Computed values

Formula  Symmetry  Functional  Result
ScBe₁₂  I4/mmm  PBE  magnetic moment per atom 0.00 μ_B/atom
Li3SbO4  P2/c  PBE  magnetic moment per atom 0.00 μ_B/atom
Gd₂RuC₂Br  Amm2  r2SCAN+rVV10  D_calc 7.52 g/cm3; cohesive energy 6.07 eV/atom; density of states at the Fermi level 0.26 per eV per atom
Ti₈Pt₃B₆  Cmmm  r2SCAN  D_calc 8.39 g/cm3; energy above the convex hull of competing phases 63 meV per atom; cohesive energy 6.32 eV/atom; density of states at the Fermi level 0.49 per eV per atom